Q: What does Boltzmann equation in the hybrid HSE06 give for AsHTh [P6̄m2, #187] (temperature: 300)?
A: The average lattice thermal conductivity at 300 K from the Boltzmann transport equation (HSE06) is 26.87 W/m-K, the phonon thermal conductivity κph in the direction where it is lowest, from the Boltzmann equation with HSE06 at 300 K is 24.15 W/m-K, the HSE06 Boltzmann-transport lattice thermal conductivity anisotropy (highest/lowest direction) at 300 K is 1.17, the mean frequency-normalised phonon linewidth at 300 K from HSE06 Boltzmann transport is 0.30 % and the relative coherence contribution to the lattice thermal conductivity at 300 K (BTE, HSE06) is 0.04 %.

Task: estimate the r²SCAN result for CaN₄Re₂ [Pnnm, #58].
Answer: net magnetic moment μ 0.00 μB/atom

Task: estimate the r²SCAN result for HfN₆Ti₅ [C2/m, #12].
Answer: plasma energy ħω_p (r2SCAN) 6.65 eV, r2SCAN square-wire resistivity ρ (w = 8 nm, T = 300 K) 31.0 μΩ·cm, phonon contribution to the resistivity at 77 K (Ziman formula, r2SCAN meta-GGA) 2.06 μΩ·cm, τ_Drude (300 K, r2SCAN) 4.8 fs, r2SCAN relative temperature coefficient of the electron-phonon resistivity, d(ln ρ)/dT, at 300 K 0.422 % per K and resistivity ratio of the least conductive to the most conductive direction at the r2SCAN level 1.12

Q: What does r2SCAN with the coupling to phonons give for Ba₃Ga₂Ge₄ [P31m, #157]?
A: The γ (r2SCAN) is 19.36 mJ/(mol K²).

Task: estimate the HSE06 result for Al₂As₄HgSi [Pmn2₁, #31].
Answer: net magnetic moment μ 0.00 μB/atom

Task: estimate the r2SCAN+rVV10 result for AsCdGaS [I2₁2₁2₁, #24].
Answer: mean atomic volume 23.7 Å^3/atom

Q: What does HSE06 give for alpha-GeSe [Pnma, #62]?
A: The smallest HSE06 direct gap between the first and second conduction bands near the band edge (up to 5 eV) is 0.02 eV and the HSE06 limited electron DOS mass is 0.63 m_e.

Task: estimate the r2SCAN+rVV10 result for Ba₂OSe [Pnma, #62].
Answer: computed bandgap energy 2.65 eV

Task: estimate the r2SCAN+rVV10 result for AsAuBaSr [F4̄3m, #216] (temperature: 300).
Answer: lattice contribution to the thermal conductivity at 300 K, maximized over direction (Boltzmann equation, r2SCAN functional) 0.97 W/m-K, isotopically pure average lattice thermal conductivity at 300 K (r2SCAN, BTE) 0.97 W/m-K, four-phonon scattering fraction for heat-carrying modes at 300 K from the Boltzmann transport equation with r2SCAN 12.3 %, phonon mean free path at 50% cumulative lattice thermal conductivity at 300 K (BTE, r2SCAN) 3.9 nm, lattice contribution to the thermal conductivity along a at 300 K (Boltzmann transport, r2SCAN functional) 0.97 W/m-K and r2SCAN lattice thermal conductivity κL in the b direction at 300 K from the phonon Boltzmann equation 0.97 W/m-K

Q: What does HSE06 give for IO₆Si₃ [R3̄m, #166]?
A: The computed bandgap energy is 2.91 eV.

Q: What does r²SCAN give for Ga10ON8 [P3m1]?
A: The density ρ is 5.98 g/cc, the ΔE vs. competing phases is 141 meV atom⁻¹, the E_coh is 4.26 eV atom⁻¹ and the N(EF) is 0.11 per eV per atom.

Task: estimate the PBEsol result for In₂Nb₃Tc₄ [I4/mmm, #139].
Answer: mean atomic volume 16.8 Å^3/atom

Task: estimate the AMSET without the carriers' screening of phonons (r2SCAN's bands fitted to HSE06's, with spin-orbit coupling) result for Cu2MgSiTe4 [I-42m] (temperature: 600, bands: hse06, carriers: electrons, doping: 19).
Answer: AMSET thermopower at n = 10¹⁹ cm⁻³ and T = 600 K -323 μV K⁻¹

Task: estimate the r2SCAN+U result for O₆Pt₂Ti [P3̄1m, #162] (temperature: 300).
Answer: phonon thermal conductivity in the c direction at 300 K from the BTE with r2SCAN+U force constants 20.84 W/m-K

Q: What does r2SCAN, for the best-conducting or the mean polarisation give for NaO₉Sr₂Ta₃ [P3̄c1, #165]?
A: The lowest plasmon energy for the most conductive or the average polarisation is 2.13 eV.

Q: What does HSE06 give for Lu₂O₇Sn₂ [Imma, #74]?
A: The computed bandgap energy is 3.91 eV.